Simulation summary

With PBEsol, we obtain for substitutional Sn on the As site in K<sub>2</sub>AgAs (space group Cmcm) (25% Sn doping) a net spin magnetic moment per cell of 1 μB and a largest local spin magnetic moment μ<sub>spin</sub> of 0.229 μB.
Calculations on a neutral C vacancy defect (site 1 of 8) in TiSiC<sub>2</sub> (space group P3m1) (simulation box of 48 atoms) with PBE (remark: doubtful: the moment doesn't fit the electron count, so bands are partly filled on this k-mesh) yield a net spin magnetic moment per cell of 1.84 μB and a largest local spin magnetic moment μ<sub>spin</sub> of 0.156 μB.
With PBE+rVV10L, we obtain for a neutral Na-on-Lu antisite defect in LuNaSSe (space group I4<sub>1</sub>md) (simulation box of 32 atoms) (remark: doubtful: the moment doesn't fit the electron count, so bands are partly filled on this k-mesh) a net spin magnetic moment per cell of 0.846 μB and a largest local spin magnetic moment μ<sub>spin</sub> of 0.083 μB.
Calculations on Mg substituting for In (site 2 of 2) in In2GaN3 (space group P3m1) (25% Mg) with PBEsol+D3(BJ) (remark: doubtful) yield a net spin magnetic moment per cell of 0.000 μB and a largest local spin magnetic moment μ<sub>spin</sub> of 0.000 μB.
Calculations on a neutral Ba vacancy in matlockite-type BaFCl (space group P4/nmm) (24-atom cell) with r2SCAN yield a net spin magnetic moment per cell of 2.001 μB and a largest local spin magnetic moment μ<sub>spin</sub> of 0.266 μB.
With PBE, we obtain for a neutral Ga vacancy in zinc-blende GaSb (space group F-43m) (32-atom cell) (remark: doubtful: the moment doesn't fit the electron count, so bands are partly filled on this k-mesh) a net spin magnetic moment per cell of 0.897 μB and a largest local spin magnetic moment μ<sub>spin</sub> of 0.046 μB.
Calculations on substitutional Sb on the Si site in beta-YPS (1/6 substitution) with vdW-DF-C09 yield a net spin magnetic moment per cell of 1 μB and a largest local spin magnetic moment μ<sub>spin</sub> of 0.330 μB.
With LDA, we obtain for a neutral H interstitial in Cs2MnTe2 (space group C2/c) (30-atom cell) a net spin magnetic moment per cell of 1 μB and a largest local spin magnetic moment μ<sub>spin</sub> of 4.543 μB.
Calculations on substitutional Bi on the Ge site in ordered Ge<sub>0.5</sub>Si<sub>0.5</sub>O<sub>2</sub> (space group C222<sub>1</sub>) (1/4 substitution) with r2SCAN yield a net spin magnetic moment per cell of 1 μB and a largest local spin magnetic moment μ<sub>spin</sub> of 0.260 μB.
With PBE, we obtain for a neutral P vacancy defect (next to 3 Al and 1 Ga) in ordered Ga<sub>0.2</sub>Al<sub>0.8</sub>P (space group Imm2) (simulation box of 30 atoms) (remark: doubtful: the moment doesn't fit the electron count, so bands are partly filled on this k-mesh) a net spin magnetic moment per cell of 0.889 μB and a largest local spin magnetic moment μ<sub>spin</sub> of 0.074 μB.
With r2SCAN, we obtain for a neutral Na vacancy defect (next to 4 Bi and 4 Na) in cubic trisodium bismuthide (simulation box of 32 atoms) (remark: doubtful) a net spin magnetic moment per cell of 0.249 μB and a largest local spin magnetic moment μ<sub>spin</sub> of 0.027 μB.
With PBEsol, we obtain for a neutral Ta vacancy defect in NaTaN<sub>2</sub> (space group R-3m) (simulation box of 28 atoms) (remark: doubtful: the moment doesn't fit the electron count, so bands are partly filled on this k-mesh) a net spin magnetic moment per cell of 2.337 μB and a largest local spin magnetic moment μ<sub>spin</sub> of 0.192 μB.
Calculations on substitutional W on the Ta site in Ba<sub>2</sub>LaTaO<sub>6</sub> (space group R-3) (1/4 substitution) with HSE06 (remark: doubtful) yield a net spin magnetic moment per cell of 1 μB.
Calculations on substitutional Sb on the Se site (site 2 of 4) in WSSe (space group P3m1) (1/12 substitution) with optB88-vdW (remark: doubtful: the moment doesn't fit the electron count, so bands are partly filled on this k-mesh) yield a net spin magnetic moment per cell of 0.727 μB and a largest local spin magnetic moment μ<sub>spin</sub> of 0.092 μB.
Calculations on a neutral As vacancy in AlAs (space group Pa-3) (32-atom cell) with r2SCAN (remark: doubtful) yield a net spin magnetic moment per cell of 1 μB.
With PW91, we obtain for a neutral H vacancy defect (11-fold site) in α-calcium dihydride (simulation box of 24 atoms) (remark: doubtful) a net spin magnetic moment per cell of 1 μB and a largest local spin magnetic moment μ<sub>spin</sub> of 0.029 μB.